Simulation summary

* intermetallic MoPtAl2 (space group P4/mmm, #123): GGA-PBEsol bulk modulus B 194 GPa
* Ag3VS2Se2 (space group Cmm2, #35): HSE06 (remark: doubtful: it includes the strain energy of another functional's geometry) formation energy from the elements -0.47 eV/atom